Computed values

Compound, Space group, Case, Functional, Result
tetragonal Sc4Ga2O, "I4/mmm, no. 139", "(100)-oriented surface, 8.4 Å film", DFT-r2SCAN, WF 3.0 eV
ScTaAu8, P4/m, -, DFT-PBEsol, ΔHf -0.3 eV/atom